Formula, Space group, System, Theory, Remark, Result, measured
TaNbAs2P2, P-1, -, PET-MAD-S 1.6 (machine-learned potential), -, formation energy -0.65 eV per atom, -
orthorhombic magnesium silicon nitride, -, +0.75% isotropic strain within the (100) plane, r2SCAN, -, volume 10.7 Å³ per atom, -
ClF3PdRb2, #38, shear strain of +6.75% between the [001] and [010] directions, PBEsol, without LO-TO splitting, highest zone-center phonon frequency 511 cm⁻¹, -
BiCu3S4, #121, -, TM, -, density of states within about 0.4 eV of the Fermi level 0.606 states/eV per atom, -
ordered In0.5Al0.5As0.5Sb0.5, #25, "-3.6% equibiaxial strain in (100), other strain components zero", GW (G0W0 from HSE06), -, calculated band gap 1.40 eV, -
Ge4Si3Ti, #6, -, PET-OMat-S (machine-learned potential), -, bulk modulus 62 GPa, -
calcium metatantalate (CaTa2O6), #12, -, HSE06, -, calculated band gap 5.73 eV, CaTa2O6 (phase not stated): band gap = 4.0 eV
Rh3Sb, #221, -, r2SCAN, -, resistivity at 300 K 17.3 μΩ cm, -
In2Si2O7, C2/m, -2% uniaxial strain along [001], r2SCAN, -, lowest optical phonon at the zone centre (negative if imaginary) 108.3 cm⁻¹, -
Nb2Te, P4/nmm, -, HSE12s, -, calculated band gap 0.00 eV, -
Cu4Sn, #87, +0.8% isotropic strain within the (001) plane, PET-MAD-S 1.6 (machine-learned potential), without LO-TO splitting, highest zone-center phonon frequency 188 cm⁻¹, -
C54 titanium digermanide, #70, +2% isotropic strain within the (100) plane, r2SCAN+D3(BJ)-ATM, -, "density of states within about 0.2 eV of the Fermi level 0.362 states/eV per atom; energy relative to the unstrained cell 11.61 meV/atom; mean in-plane stress, positive in tension 5.588 GPa", -